First-principles data

We ran PBEsol on WCo6Al5 [Cmmm] (no spin) and found that its calculated VBM–CBM gap is 0.00 eV.